At the GGA-PBEsol level, zinc aluminum selenide (I$\bar{4}$2m) shows a ΔE relative to P$\bar{4}$2m of -0.21 meV atom⁻¹.
According to PET-MAD-S 1.6 (machine-learned potential), zinc aluminum telluride (I$\bar{4}$) has a ΔE relative to P$\bar{4}$2m of -9.56 meV atom⁻¹.